Computed values

Hf₂AlC MAX phase in P6₃/mmc, (11-20) surface, thickness t = 4.9 Å
functional: GGA-PBEsol
mean density of states in a window of roughly ±0.2 eV centred on E_F: 0.802 states/eV per atom

MoPd₅ in Cmmm, (010) surface, thickness t = 17.4 Å
functional: MS-B86bl
mean density of states in a window of roughly ±0.2 eV centred on E_F: 0.891 states/eV per atom

bct Sn in I4/mmm, (001) surface, thickness t = 6.7 Å
functional: HSE
remark: doubtful
mean density of states in a window of roughly ±0.2 eV centred on E_F: 0.385 states/eV per atom

Ca₄PtAu in C2/c, (001) surface, thickness t = 5.5 Å
functional: GGA-PBEsol
mean density of states in a window of roughly ±0.2 eV centred on E_F: 0.682 states/eV per atom

Pt₈Pd, thin (110)-oriented layer, ≈12-Å-thick layer, film plane {100} in the underlying cubic frame, outermost Pt exchanged for Ni
functional: HSE
mean density of states in a window of roughly ±0.2 eV centred on E_F: 0.572 states/eV per atom
spin polarisation of the electronic states near the Fermi level: -50.00 %
maximum site-projected spin moment: 1.417 Bohr magnetons

HfTi3C2N2 in P4mm, (110) surface, 8.7 Å film
functional: HSE
mean density of states in a window of roughly ±0.2 eV centred on E_F: 0.166 states/eV per atom

CoPdNi₃ in Cm, (010) surface, thickness t = 3.8 Å
functional: r²SCAN
mean density of states in a window of roughly ±0.2 eV centred on E_F: 0.826 states/eV per atom
spin polarisation of the electronic states near the Fermi level: -67.18 %
maximum site-projected spin moment: 2.179 Bohr magnetons

TiVMoCo in P4mm, (110) surface, 6.4 Å film
functional: optB86b-vdW
mean density of states in a window of roughly ±0.2 eV centred on E_F: 1.371 states/eV per atom

Nb2Ru6B in Fm-3m, (111) surface, 18.2 Å film
functional: HSE
mean density of states in a window of roughly ±0.2 eV centred on E_F: 0.404 states/eV per atom

Nb₂CSb in R-3m, (11-20) surface, thickness t = 8.2 Å
functional: HSE12s
mean density of states in a window of roughly ±0.2 eV centred on E_F: 0.578 states/eV per atom

L12 TiPd3 in Pm-3m
functional: r²SCAN
mean density of states in a window of roughly ±0.2 eV centred on E_F: 0.501 states/eV per atom
Fermi-surface average of v_F: 2.273 10⁵ m/s

MgNi₄As₂ in P4₂/mnm, (001) surface, thickness t = 3.7 Å
functional: GGA-PBEsol
mean density of states in a window of roughly ±0.2 eV centred on E_F: 1.029 states/eV per atom

MgYScAl in F-43m
functional: r²SCAN
mean density of states in a window of roughly ±0.2 eV centred on E_F: 0.587 states/eV per atom
Fermi-surface average of v_F: 3.621 10⁵ m/s

Nb3Au2 in I4/mmm, (110) surface, 4.8 Å film
functional: HISS
mean density of states in a window of roughly ±0.2 eV centred on E_F: 0.606 states/eV per atom

Nb₅Mo₄Fe in P4/mmm, (110) surface, thickness t = 9.0 Å
functional: HISS
remark: doubtful
mean density of states in a window of roughly ±0.2 eV centred on E_F: 0.472 states/eV per atom

Ga₂GeBi in I-42d
functional: r2SCAN-L
mean density of states in a window of roughly ±0.2 eV centred on E_F: 0.511 states/eV per atom

Ta4In in I4/m, (001) surface, 5.2 Å film
functional: GGA-PBEsol
remark: doubtful
mean density of states in a window of roughly ±0.2 eV centred on E_F: 1.091 states/eV per atom

Nb8Sn in I4/mmm
functional: WC
mean density of states in a window of roughly ±0.2 eV centred on E_F: 1.142 states/eV per atom

CaNi₄Ge₆ in I-42m, (001) surface, thickness t = 13.1 Å
functional: r2SCAN+rVV10
mean density of states in a window of roughly ±0.2 eV centred on E_F: 0.393 states/eV per atom

Hf₂CrN₃ in Immm, (010) surface, thickness t = 8.9 Å
functional: WC
mean density of states in a window of roughly ±0.2 eV centred on E_F: 0.231 states/eV per atom
spin polarisation of the electronic states near the Fermi level: -48.82 %
maximum site-projected spin moment: 2.989 Bohr magnetons

Hf₅ZrRu₆ in Cmmm, (010) surface, thickness t = 6.8 Å
functional: GGA-PBEsol
remark: doubtful
mean density of states in a window of roughly ±0.2 eV centred on E_F: 0.735 states/eV per atom

La₃Ag₂Al₄, thin (001)-oriented layer, around 8 Å in thickness, indices relative to the ordered structure's axes
functional: GAM
mean density of states in a window of roughly ±0.2 eV centred on E_F: 0.708 states/eV per atom

BaPd₂SnSb in P2₁/m, (010) surface, thickness t = 9.3 Å
functional: HISS
remark: doubtful
mean density of states in a window of roughly ±0.2 eV centred on E_F: 0.534 states/eV per atom

Al₅Se₈ in F-43m, (001) surface, thickness t = 5.2 Å
functional: TM
mean density of states in a window of roughly ±0.2 eV centred on E_F: 0.390 states/eV per atom